Relaxed structures from a DFT study of interstitial O near the interface of ZrO2/SiO2 on Si(001)

They can include metastable forms and reference structures, such as a clean host or a free molecule. Learned potentials proposed many of the starting structures, and made any amorphous part.

A periodic cell (H4O131Si122Zr33, charge -2), relaxed in r2SCAN:
290
Lattice="10.8885 0 0 0 10.8885 0 1.0815 -0.3679 38.1182" pbc="T T T"
O 3.034 2.709 0.348
O 8.46 8.188 0.326
Si 1.753 1.728 0.409
Si 4.144 3.901 0.416
Si 2.119 7.003 0.368
Si 9.609 9.342 0.393
Si 4.215 9.361 0.447
Si 7.399 6.971 0.528
Si 7.597 1.829 0.6
Si 9.312 3.566 0.656
Si 2.949 0.035 1.649
Si 0.379 8.132 1.589
Si 5.795 2.805 1.742
Si 8.558 0.057 1.788
Si 3.097 5.466 1.822
Si 5.752 8.156 1.751
Si 0.223 2.719 1.873
Si 8.454 5.378 1.863
Si 4.384 1.371 3.022
Si 1.653 9.522 3.045
Si 1.635 4.139 3.128
Si 9.911 6.797 3.059
Si 7.118 9.561 3.082
Si 7.053 4.113 3.23
Si 4.439 6.814 3.179
Si 9.883 1.307 3.254
Si 5.719 0.012 4.436
Si 3.022 2.725 4.419
Si 8.499 8.163 4.41
Si 8.46 2.715 4.514
Si 0.305 5.472 4.509
Si 3.023 8.196 4.45
Si 0.352 10.823 4.532
Si 5.74 5.471 4.583
Si 1.694 1.365 5.835
Si 7.076 1.353 5.829
Si 4.342 4.074 5.844
Si 1.669 6.836 5.832
Si 4.378 9.546 5.834
Si 9.826 9.492 5.842
Si 9.823 4.095 5.857
Si 7.147 6.839 5.857
Si 3.03 0.016 7.219
Si 8.45 -0.013 7.166
Si 0.304 2.717 7.193
Si 5.721 2.72 7.184
Si 8.468 5.45 7.227
Si 3.001 5.46 7.188
Si 0.291 8.147 7.21
Si 5.749 8.185 7.199
Si 9.797 1.353 8.534
Si 4.375 6.801 8.55
Si 4.391 1.38 8.579
Si 1.646 4.108 8.55
Si 7.071 4.076 8.554
Si 9.823 6.805 8.594
Si 1.645 9.521 8.553
Si 7.111 9.543 8.563
Si 5.766 0.021 9.921
Si 11.129 -0.032 9.891
Si 8.418 2.697 9.906
Si 3.029 2.777 9.901
Si 5.718 5.433 9.924
Si 11.169 5.431 9.94
Si 3.021 8.169 9.91
Si 8.443 8.169 9.94
Si 1.628 1.374 11.138
Si 4.418 9.534 11.248
Si 7.091 1.354 11.345
Si 4.384 4.098 11.341
Si 9.748 4.074 11.253
Si 1.65 6.81 11.273
Si 7.057 6.806 11.283
Si 9.775 9.528 11.331
Si 3.031 0.076 12.466
Si 11.117 2.646 12.497
Si 8.398 5.442 12.639
Si 11.171 8.155 12.641
Si 5.74 2.718 12.726
Si 3.021 5.505 12.668
Si 5.735 8.176 12.679
Si 8.388 -0.048 12.754
Si 1.58 4.034 13.778
Si 1.725 9.595 13.804
Si 4.336 1.305 14.002
Si 9.831 1.318 13.994
Si 9.785 6.799 13.994
Si 7.066 4.11 14.105
Si 4.304 6.923 14.098
Si 7.048 9.474 14.205
Si 2.667 2.504 15.133
Si 10.985 5.169 15.146
Si 0.601 0.165 15.217
Si 8.77 2.947 15.277
Si 3.328 8.771 15.293
Si 5.149 10.392 15.309
Si 5.885 5.764 15.367
Si 8.279 7.839 15.502
O 1.616 1.367 15.659
O 9.896 4.063 15.748
O 7.101 6.755 15.826
H 0.891 5.802 16.221
O 3.068 3.312 16.479
O 8.214 2.167 16.601
O 11.233 10.228 16.61
H 5.437 -0.069 16.708
O 5.094 5.425 16.75
O 2.533 8.653 16.754
O 8.955 8.131 16.968
Si 1.316 9.357 17.602
O 6.471 3.574 17.862
Si 2.577 3.385 18.025
O 10.021 5.929 18.003
Si 7.843 2.736 18.081
O 1.055 3.993 18.109
Si 5.306 4.661 18.156
Si 9.799 7.522 18.23
O 11.257 8.229 18.264
O 9.207 3.502 18.559
O 2.635 1.912 18.655
O 3.823 4.219 18.679
Si 10.491 4.522 18.691
O 1.976 10.273 18.752
O 7.377 1.572 19.071
O 5.95 5.585 19.305
Si 2.036 0.764 19.616
O 8.989 7.791 19.624
O 11.406 1.241 19.956
O 6.557 10.141 20.069
O 10.734 4.799 20.248
Si 7.452 0.593 20.357
O 9.052 0.3 20.491
Si 6.357 5.25 20.845
O 2.901 0.593 20.954
Si 10.323 1.054 21.125
O 7.801 4.589 21.108
Si 9.17 8.067 21.225
Zr 5.882 8.871 21.438
O 5.242 4.22 21.457
O 6.339 6.734 21.502
O 10.37 9.013 21.543
O 3.184 5.796 21.677
O 4.012 8.26 21.706
O 7.003 1.233 21.755
O 9.984 2.461 21.918
Zr 9.709 4.521 21.876
O 9.299 6.656 22.065
O 7.843 8.654 22.052
O 2.833 3.174 22.201
Si 3.846 4.421 22.219
O 1.46 7.694 22.223
O 10.94 0.305 22.422
Si 2.953 7.237 22.375
O 5.191 10.384 22.698
Zr 3.165 1.071 22.887
O 11.274 4.876 23.203
Zr 11.502 9.244 23.191
Zr 7.57 6.734 23.347
O 2.503 9.98 23.393
Zr 6.489 0.885 23.678
O 4.861 2.046 23.707
O 1.547 1.835 23.793
O 6.432 5.131 23.807
O 3.794 4.692 23.858
O 8.826 4.906 23.956
O 3.31 7.299 24.048
O 5.825 7.749 23.971
Zr 10.371 1.552 24.065
O 8.346 2.008 24.061
Zr 1.831 3.848 24.211
Zr 4.334 9.305 24.313
O 8.702 7.483 24.84
O 11.407 7.827 24.764
O 10.583 10.612 24.826
Zr 10.365 6.011 24.872
Zr 7.453 3.656 25.016
Zr 4.979 6.03 24.985
O 6.19 10.145 25.02
O 3.688 0.365 25.212
O 10.927 3.155 25.296
O 1.329 5.483 25.597
O 6.518 1.696 25.672
O 2.67 3.044 25.932
O 5.565 4.095 25.852
Zr 4.524 2.255 26.053
Zr 2.071 7.334 26.127
O 3.658 8.767 26.188
O 6.614 6.33 26.354
O 3.719 6.052 26.568
O 8.536 9.749 26.612
O 9.666 6.022 26.74
O 7.978 3.783 26.911
Zr 8.229 7.61 26.867
Zr 10.434 10.451 26.917
Zr 6.702 10.61 26.941
O 1.423 0.812 26.964
O 1.186 9.125 27.024
O 9.873 1.516 27.064
Zr 2.934 10.441 27.136
Zr 0.853 2.75 27.21
O 4.742 0.65 27.497
Zr 6.393 4.794 27.821
O 6.499 8.759 27.853
O 4.901 3.294 28.055
O 7.304 1.129 28.241
O 1.819 6.888 28.178
O 9.837 7.935 28.213
O 10.317 4.002 28.344
O 2.223 3.667 28.377
Zr 8.869 2.506 28.544
Zr 3.176 5.428 28.563
O 7.763 6.301 28.681
Zr 9.755 5.896 28.99
O 5.122 6.058 28.98
O 10.503 10.36 28.977
O 2.712 9.711 29.082
Zr 11.594 8.52 29.181
Zr 5.576 1.776 29.314
O 11.573 1.877 29.446
O 7.214 3.512 29.43
Zr 6.016 7.808 29.585
O 3.593 1.469 29.864
O 5.609 -0.206 29.956
Zr 2.168 2.887 30.344
O 10.938 6.907 30.271
O 9.113 1.897 30.435
O 2.78 4.997 30.419
Zr 3.829 10.349 30.659
Zr 10.719 0.476 30.789
O 7.38 7.928 30.927
O 4.584 8.385 30.881
O 9.316 4.701 30.985
O 11.5 9.367 31.056
O 5.638 2.687 31.193
Zr 7.7 3.252 31.533
O 11.738 3.781 31.668
O 1.668 0.912 31.823
O 3.249 3.247 32.244
Si 10.421 4.56 32.166
O 9.597 0.001 32.406
O 2.198 7.297 32.375
O 4.198 0.92 32.465
Si 4.657 2.511 32.496
O 6.976 4.813 32.486
Zr 11.086 7.965 32.486
Si 7.591 8.228 32.506
O 7.549 1.607 32.61
Zr 2.408 5.232 32.57
O 4.298 5.906 32.601
O 3.071 9.754 32.673
O 11.056 5.881 32.818
O 9.106 7.87 32.795
O 7.22 9.781 32.823
Si 2.698 0.41 33.006
Zr 4.072 7.78 32.983
Si 8.162 0.213 33.129
O 6.428 7.316 33.332
O 9.836 3.608 33.376
O 5.357 2.862 33.834
Si 6.65 5.678 33.802
O 11.357 8.954 34.223
O 2.425 0.887 34.491
O 2.326 5.327 34.566
O 8.073 5.787 34.562
O 8.173 0.332 34.753
O 5.641 5.029 34.867
O 3.696 7.54 34.938
Si 10.348 3.491 34.961
O 11.851 2.894 35.175
Si 5.344 3.457 35.441
Si 2.35 2.109 35.588
O 9.255 2.545 35.639
O 3.705 2.962 35.635
Si 2.649 6.494 35.618
O 10.251 4.955 35.654
O 9.671 7.551 35.66
Si 11.071 8.371 35.69
Si 7.981 1.556 35.797
O 6.601 2.351 35.778
Si 9.067 6.068 35.762
O 1.336 7.331 36.087
O 2.175 1.326 37.028
O 10.995 9.421 36.961
O 5.48 4.064 37.064
O 3.028 5.843 37.081
O 8.243 5.955 37.172
O 8.191 0.885 37.271
H 5.943 9.579 37.364
H 10.947 3.626 37.479
O 4.206 7.865 38.102

A periodic cell (H4O131Si122Zr33, charge -2), relaxed in r2SCAN:
290
Lattice="10.8885 0 0 0 10.8885 0 1.0815 -0.3679 38.1182" pbc="T T T"
O 2.843 2.706 0.204
O 8.3 8.127 0.218
Si 4.021 3.834 0.294
Si 9.469 9.255 0.281
Si 1.566 1.715 0.406
Si 1.959 6.981 0.385
Si 7.169 6.973 0.381
Si 4.055 9.342 0.397
Si 7.512 1.788 0.556
Si 9.178 3.564 0.608
Si 2.796 0.02 1.603
Si 0.221 8.108 1.565
Si 8.472 0.006 1.72
Si 5.664 2.752 1.653
Si 3.014 5.429 1.742
Si 8.261 5.383 1.74
Si 5.615 8.165 1.705
Si 0.084 2.74 1.865
Si 4.251 1.345 2.968
Si 9.74 6.761 2.99
Si 1.51 9.503 3.006
Si 7.009 9.545 3.03
Si 1.544 4.127 3.085
Si 6.913 4.094 3.143
Si 4.332 6.788 3.124
Si 9.764 1.276 3.207
Si 5.608 -0.004 4.38
Si 2.913 2.705 4.383
Si 8.33 2.696 4.443
Si 0.182 5.463 4.44
Si 8.376 8.142 4.368
Si 2.9 8.167 4.392
Si 5.63 5.446 4.533
Si 0.237 10.811 4.503
Si 1.59 1.344 5.802
Si 6.96 1.34 5.782
Si 4.236 4.056 5.806
Si 9.715 4.067 5.791
Si 1.545 6.819 5.783
Si 7.038 6.812 5.815
Si 4.269 9.518 5.776
Si 9.711 9.471 5.802
Si 8.341 -0.026 7.123
Si 11.086 2.702 7.149
Si 2.889 5.445 7.142
Si 2.935 -0.008 7.177
Si 5.619 2.704 7.151
Si 8.374 5.427 7.18
Si 11.074 8.134 7.175
Si 5.644 8.165 7.154
Si 9.698 1.334 8.494
Si 4.297 1.356 8.545
Si 1.545 4.09 8.512
Si 6.982 4.056 8.517
Si 4.274 6.782 8.508
Si 1.551 9.502 8.518
Si 7.01 9.522 8.524
Si 9.728 6.783 8.559
Si 5.677 0.001 9.895
Si 11.039 -0.046 9.853
Si 8.332 2.682 9.877
Si 2.937 2.76 9.865
Si 5.629 5.42 9.885
Si 11.08 5.416 9.912
Si 2.933 8.153 9.88
Si 8.35 8.151 9.905
Si 1.542 1.356 11.106
Si 9.667 4.056 11.232
Si 1.57 6.794 11.248
Si 4.336 9.51 11.227
Si 7.011 1.335 11.318
Si 4.301 4.08 11.305
Si 6.972 6.785 11.255
Si 9.691 9.511 11.297
Si 2.949 0.06 12.436
Si 11.045 2.63 12.478
Si 8.318 5.427 12.619
Si 2.95 5.491 12.643
Si 11.095 8.147 12.612
Si 8.315 -0.062 12.731
Si 5.664 2.706 12.697
Si 5.664 8.155 12.666
Si 1.518 4.016 13.757
Si 1.652 9.582 13.785
Si 4.261 1.288 13.967
Si 9.765 1.298 13.977
Si 9.719 6.786 13.967
Si 6.994 4.088 14.091
Si 4.24 6.894 14.091
Si 6.991 9.454 14.191
Si 2.615 2.497 15.121
Si 10.923 5.157 15.119
Si 0.543 0.156 15.211
Si 8.709 2.93 15.264
Si 3.265 8.753 15.265
Si 5.083 10.377 15.275
Si 5.83 5.743 15.373
Si 8.237 7.821 15.505
O 1.552 1.367 15.638
O 9.829 4.057 15.71
O 7.05 6.743 15.796
H 0.828 5.792 16.192
O 3.048 3.298 16.46
O 8.182 2.156 16.599
O 11.193 10.227 16.609
H 5.36 -0.075 16.673
O 2.484 8.644 16.728
O 5.087 5.417 16.781
O 8.915 8.08 16.977
Si 1.282 9.353 17.598
O 6.492 3.579 17.89
Si 2.584 3.361 18.021
O 10.028 5.905 18.018
Si 7.858 2.726 18.095
O 1.067 3.978 18.11
Si 5.316 4.652 18.191
Si 9.78 7.493 18.245
O 11.225 8.225 18.255
O 9.236 3.474 18.542
O 2.652 1.879 18.628
O 3.832 4.185 18.68
Si 10.508 4.501 18.713
O 1.967 10.256 18.74
O 7.407 1.56 19.086
O 5.946 5.573 19.351
Si 2.071 0.741 19.617
O 8.993 7.754 19.652
O 0.571 1.24 19.989
O 6.632 10.123 20.067
O 10.753 4.768 20.266
Si 7.517 0.578 20.369
O 9.117 0.284 20.482
O 2.962 0.558 20.935
Si 6.414 5.219 20.878
O 7.862 4.556 21.093
Si 10.375 1.032 21.155
Si 9.221 8.027 21.255
Zr 5.98 8.841 21.433
O 5.324 4.176 21.507
O 10.441 8.961 21.533
O 6.412 6.694 21.558
O 3.282 5.753 21.736
O 7.094 1.217 21.775
O 4.117 8.233 21.843
O 10.034 2.435 21.945
Zr 9.75 4.484 21.919
O 9.346 6.624 22.104
O 7.909 8.636 22.09
O 2.909 3.136 22.227
O 1.545 7.653 22.235
Si 3.932 4.372 22.281
O 10.979 0.269 22.448
Si 3.03 7.187 22.437
O 5.342 10.331 22.704
Zr 3.203 1.031 22.887
O 11.334 4.832 23.217
Zr 0.678 9.205 23.196
Zr 7.633 6.688 23.424
O 2.563 9.941 23.363
Zr 6.612 0.863 23.71
O 4.933 1.99 23.709
O 1.611 1.807 23.808
O 3.883 4.616 23.925
O 6.504 5.06 23.901
O 8.891 4.891 23.997
Zr 10.439 1.528 24.118
O 8.434 2.013 24.108
O 3.379 7.231 24.1
O 5.91 7.684 24.075
Zr 1.877 3.831 24.254
Zr 4.426 9.236 24.274
O 11.478 7.812 24.763
Zr 10.437 6.006 24.893
O 8.761 7.477 24.895
O 10.624 10.579 24.854
O 3.713 0.338 25.137
Zr 5.071 5.968 25.083
O 6.218 10.164 25.069
Zr 7.528 3.646 25.162
O 11.006 3.123 25.349
O 1.415 5.473 25.587
O 6.608 1.712 25.674
Zr 4.575 2.227 25.884
O 2.734 3.025 25.987
O 5.606 4.044 26.02
Zr 2.164 7.32 26.137
O 3.738 8.771 26.152
O 6.747 6.259 26.421
O 3.801 6.04 26.616
O 9.775 5.978 26.749
O 8.553 9.776 26.68
Zr 8.294 7.618 26.944
Zr 10.478 10.418 26.946
O 1.458 0.806 26.953
O 8.029 3.774 27.048
O 1.285 9.14 26.971
Zr 3.002 10.479 27.034
Zr 6.708 10.573 27.027
O 9.922 1.483 27.125
Zr 0.954 2.756 27.292
O 4.718 0.848 27.458
O 6.47 8.712 27.756
Zr 6.528 4.911 28.052
O 10.026 7.963 28.109
O 1.957 6.9 28.173
O 7.29 1.139 28.328
O 2.297 3.777 28.432
O 10.411 3.952 28.368
O 4.946 3.619 28.531
Zr 8.914 2.484 28.581
Zr 3.411 5.491 28.639
O 8.013 6.275 28.742
Zr 9.97 5.896 28.947
O 5.278 6.343 29.032
O 2.814 9.693 28.968
O 10.644 10.363 29.011
Zr 0.882 8.544 29.118
Zr 5.633 1.852 29.404
O 0.909 1.895 29.459
O 7.333 3.503 29.571
Zr 6.038 8.228 29.764
O 5.463 10.495 29.764
O 3.737 1.498 30.033
O 11.145 6.968 30.242
O 7.868 8.91 30.157
O 9.29 1.868 30.45
Zr 2.348 2.979 30.372
O 2.878 5.121 30.491
Zr 3.658 10.305 30.655
Zr 10.905 0.525 30.761
O 9.552 4.733 30.951
O 1.047 9.438 31.004
O 4.535 8.529 31.102
O 5.868 2.45 31.425
Zr 7.894 3.357 31.646
O 6.919 7.29 31.706
Si 7.996 8.556 31.738
O 1.922 0.993 31.779
O 1.065 3.741 31.817
O 3.559 3.416 32.188
Si 10.622 4.584 32.158
O 9.393 8.019 32.237
O 6.923 4.871 32.307
O 2.457 7.274 32.397
Zr 11.364 7.96 32.351
O 9.917 0.117 32.479
O 7.53 9.904 32.526
Zr 2.683 5.299 32.615
Si 4.853 2.627 32.69
O 7.833 1.726 32.844
O 11.254 5.899 32.819
O 3.144 9.907 32.846
O 4.699 6.017 32.895
Si 8.424 0.251 33.102
Si 2.73 0.548 33.133
O 4.25 1.168 33.106
Si 6.4 6.315 33.084
O 9.796 3.667 33.276
Zr 4.122 8.079 33.374
O 5.963 7.806 33.854
O 5.416 3.331 34.051
O 11.349 8.762 34.194
O 7.454 5.938 34.383
O 1.915 0.831 34.478
O 2.41 5.168 34.609
O 8.302 0.102 34.74
Si 9.997 3.509 34.919
O 3.29 7.595 35.145
O 11.504 2.916 35.307
O 9.313 7.571 35.428
O 8.8 2.577 35.473
O 9.696 4.974 35.521
Si 8.539 6.15 35.522
Si 1.947 1.98 35.617
O 3.487 2.543 35.58
Si 5.111 2.806 35.555
Si 10.82 8.163 35.576
Si 7.836 1.287 35.717
O 6.218 1.6 35.732
Si 2.366 6.379 35.664
O 11.765 6.928 36.026
O 5.424 3.8 36.832
O 10.872 9.243 36.841
O 7.832 6.081 37.022
O 1.844 1.265 37.09
O 2.796 5.777 37.14
O 8.174 0.799 37.229
H 5.767 9.544 37.298
H 10.778 3.608 37.411
O 4.056 7.823 38.092

A periodic cell (H4O131Si122Zr33, charge -2), relaxed in r2SCAN:
290
Lattice="10.8885 0 0 0 10.8885 0 1.0815 -0.3679 38.1182" pbc="T T T"
Si 4.017 3.875 0.315
O 8.284 8.086 0.267
Si 9.415 9.253 0.297
Si 1.582 1.743 0.394
O 2.833 2.76 0.352
Si 2.002 7.047 0.424
Si 4.105 9.394 0.432
Si 7.477 1.837 0.522
Si 7.181 6.918 0.515
Si 9.181 3.581 0.596
Si 2.819 0.059 1.615
Si 0.222 8.147 1.569
Si 8.436 0.042 1.696
Si 5.669 2.8 1.679
Si 8.31 5.363 1.83
Si 3.022 5.465 1.773
Si 5.616 8.172 1.756
Si 0.074 2.739 1.855
Si 4.266 1.381 2.985
Si 9.771 6.789 3.025
Si 1.524 9.538 3.01
Si 7.016 9.571 3.047
Si 1.535 4.143 3.081
Si 9.748 1.287 3.199
Si 6.917 4.097 3.194
Si 4.325 6.812 3.169
Si 5.611 0.021 4.397
Si 2.915 2.735 4.388
Si 2.895 8.197 4.417
Si 8.388 8.171 4.384
Si 8.334 2.699 4.47
Si 0.2 5.476 4.463
Si 0.236 10.838 4.501
Si 5.637 5.47 4.564
Si 1.59 1.372 5.803
Si 6.964 1.352 5.805
Si 4.237 4.077 5.822
Si 9.718 4.086 5.804
Si 1.553 6.838 5.805
Si 7.046 6.842 5.831
Si 4.272 9.545 5.792
Si 9.723 9.497 5.814
Si 8.349 -0.008 7.14
Si 2.933 0.02 7.184
Si 0.203 2.725 7.159
Si 5.621 2.724 7.162
Si 8.378 5.449 7.191
Si 2.899 5.468 7.16
Si 5.648 8.191 7.168
Si 11.079 8.154 7.187
Si 9.704 1.357 8.505
Si 1.55 4.112 8.522
Si 6.984 4.078 8.525
Si 4.282 6.805 8.522
Si 1.556 9.525 8.526
Si 7.016 9.544 8.537
Si 4.298 1.378 8.554
Si 9.731 6.804 8.568
Si 5.68 0.023 9.902
Si 11.044 -0.024 9.862
Si 8.335 2.704 9.883
Si 2.942 2.782 9.872
Si 5.635 5.441 9.895
Si 11.086 5.439 9.919
Si 2.938 8.176 9.888
Si 8.355 8.172 9.913
Si 1.548 1.377 11.111
Si 9.672 4.079 11.234
Si 4.341 9.532 11.233
Si 7.014 1.357 11.323
Si 4.306 4.102 11.311
Si 1.573 6.816 11.254
Si 6.978 6.808 11.261
Si 9.694 9.533 11.303
Si 2.955 0.082 12.44
Si 11.049 2.652 12.477
Si 2.953 5.511 12.646
Si 8.326 5.453 12.619
Si 11.098 8.169 12.618
Si 8.318 -0.041 12.735
Si 5.667 2.726 12.7
Si 5.669 8.177 12.669
Si 1.52 4.037 13.758
Si 1.658 9.603 13.788
Si 4.267 1.308 13.973
Si 9.772 1.32 13.975
Si 9.722 6.81 13.974
Si 7.002 4.113 14.082
Si 4.245 6.912 14.091
Si 6.992 9.477 14.195
Si 2.616 2.513 15.116
Si 10.927 5.179 15.119
Si 0.548 0.179 15.209
Si 8.717 2.959 15.247
Si 3.27 8.768 15.261
Si 5.084 10.396 15.282
Si 5.838 5.761 15.365
Si 8.232 7.843 15.504
O 1.556 1.387 15.656
O 9.835 4.08 15.725
O 7.049 6.763 15.815
H 0.83 5.811 16.198
O 3.052 3.319 16.458
O 8.177 2.185 16.582
O 11.192 10.243 16.61
H 5.356 -0.061 16.683
O 2.483 8.647 16.728
O 5.096 5.413 16.774
O 8.907 8.105 16.986
Si 1.281 9.36 17.582
O 6.479 3.57 17.93
Si 2.581 3.381 18.009
O 10.018 5.922 18.023
Si 7.859 2.731 18.076
O 1.062 3.992 18.109
Si 5.309 4.659 18.182
Si 9.777 7.514 18.238
O 11.224 8.241 18.261
O 2.647 1.9 18.624
O 9.228 3.485 18.55
O 3.823 4.204 18.685
Si 10.5 4.514 18.695
O 1.968 10.262 18.732
O 7.44 1.532 19.047
O 5.937 5.59 19.343
Si 2.059 0.752 19.588
O 8.999 7.771 19.658
O 11.444 1.241 19.966
O 6.626 10.116 20.058
Si 7.515 0.572 20.338
O 10.748 4.777 20.256
O 9.108 0.267 20.51
O 2.945 0.572 20.917
Si 6.401 5.227 20.862
Si 10.375 1.032 21.142
O 7.85 4.567 21.097
Si 9.214 8.036 21.257
Zr 5.963 8.841 21.419
O 5.314 4.182 21.496
O 6.397 6.698 21.553
O 10.424 8.971 21.573
O 7.062 1.239 21.726
O 3.267 5.763 21.734
O 4.102 8.238 21.842
O 10.033 2.434 21.936
Zr 9.742 4.485 21.89
O 9.344 6.628 22.105
O 7.89 8.635 22.086
O 2.9 3.143 22.213
Si 3.922 4.379 22.263
O 1.531 7.654 22.26
O 11.007 0.283 22.433
Si 3.021 7.194 22.442
O 5.296 10.356 22.673
Zr 3.207 1.028 22.848
O 11.331 4.821 23.205
Zr 0.682 9.224 23.208
Zr 7.62 6.689 23.405
O 2.575 9.954 23.37
Zr 6.595 0.877 23.647
O 4.918 1.999 23.71
O 1.631 1.801 23.809
O 3.877 4.62 23.911
O 6.494 5.065 23.888
O 8.889 4.896 23.991
Zr 10.45 1.532 24.093
O 8.432 2.003 24.081
O 3.376 7.241 24.106
O 5.898 7.687 24.064
Zr 1.882 3.826 24.236
Zr 4.425 9.248 24.279
Zr 10.456 6.029 24.842
O 11.489 7.843 24.79
O 8.768 7.484 24.866
O 10.667 10.597 24.856
O 6.272 10.159 24.979
Zr 7.535 3.645 25.118
Zr 5.055 5.972 25.067
O 3.747 0.317 25.182
O 11.019 3.106 25.338
O 1.42 5.478 25.559
O 6.617 1.693 25.657
Zr 4.571 2.22 25.886
O 2.741 3.027 25.986
O 5.62 4.042 25.996
Zr 2.162 7.311 26.161
O 3.751 8.759 26.177
O 6.735 6.294 26.398
O 3.793 6.032 26.618
O 8.623 9.772 26.632
O 9.821 6.016 26.712
Zr 6.819 -0.23 26.893
Zr 8.33 7.603 26.9
O 1.507 0.79 26.988
O 8.039 3.77 27.003
O 1.315 9.128 27.032
Zr 10.537 10.419 26.954
O 9.952 1.476 27.123
Zr 3.05 10.46 27.093
Zr 0.961 2.74 27.273
O 4.768 0.841 27.466
O 6.516 8.82 27.701
Zr 6.532 4.91 27.992
O 1.926 6.87 28.205
O 10.001 7.964 28.16
O 7.323 1.134 28.314
O 10.423 3.95 28.319
O 2.281 3.761 28.441
O 4.942 3.624 28.482
Zr 8.937 2.493 28.569
Zr 3.39 5.461 28.654
O 8.04 6.209 28.654
Zr 9.976 5.877 28.931
O 5.249 6.37 28.976
O 10.631 10.354 29.034
O 2.822 9.702 29.062
Zr 0.859 8.533 29.176
Zr 5.645 1.877 29.359
O 0.871 1.885 29.489
O 7.338 3.497 29.521
Zr 5.812 8.309 29.569
O 5.481 10.506 29.831
O 3.729 1.502 29.962
O 11.091 6.945 30.282
O 9.267 1.881 30.448
Zr 2.336 2.943 30.363
O 2.934 5.095 30.527
O 7.415 8.148 30.57
Zr 3.685 10.393 30.734
Zr 10.878 0.491 30.822
O 9.572 4.681 30.906
O 4.468 8.486 31.081
O 0.888 9.367 31.082
O 5.824 2.556 31.335
Zr 7.918 3.282 31.605
O 1.933 0.881 31.764
O 1.057 3.698 31.815
O 3.483 3.33 32.223
Si 10.582 4.498 32.157
O 7.089 5.01 32.213
Si 7.712 8.393 32.15
O 9.174 7.828 32.418
Zr 11.171 7.872 32.382
O 7.468 9.947 32.448
O 9.841 0.103 32.49
O 2.436 7.201 32.451
O 7.767 1.699 32.708
Si 4.835 2.562 32.654
Zr 2.55 5.153 32.689
O 4.289 1.021 32.831
O 11.24 5.811 32.823
O 3.136 9.817 32.871
O 6.501 7.596 32.975
Si 8.346 0.26 33.151
Si 2.755 0.484 33.154
O 9.783 3.565 33.238
O 4.735 5.936 33.16
Zr 4.081 7.968 33.2
Si 6.383 5.931 33.304
O 5.474 3.258 33.922
O 11.169 8.68 34.182
O 2.023 0.843 34.493
O 2.469 5.268 34.623
O 8.031 0.141 34.713
O 7.188 5.824 34.704
Si 10.141 3.289 34.915
O 3.434 7.647 35.061
O 11.772 3.066 35.16
O 9.421 1.995 35.428
O 3.659 2.63 35.463
O 9.622 4.73 35.494
O 9.285 7.303 35.471
Si 2.171 2.088 35.578
Si 5.519 2.769 35.569
O 7.245 3.052 35.566
Si 10.721 8.067 35.604
Si 7.717 1.468 35.712
Si 8.492 5.882 35.68
Si 2.467 6.474 35.685
O 5.92 1.189 35.788
O 11.851 6.98 35.994
O 10.74 9.175 36.821
O 5.336 3.844 36.887
O 1.944 1.359 37.043
O 2.888 5.884 37.14
O 8.058 0.886 37.236
O 7.879 5.901 37.193
H 5.842 9.588 37.345
H 10.81 3.679 37.425
O 4.083 7.896 38.11
